First-principles data

Crystal	Space group	Functional	Volume [Å³ per atom]
TlRb₂AsF₆	Fm-3m	r2SCAN+rVV10	19.6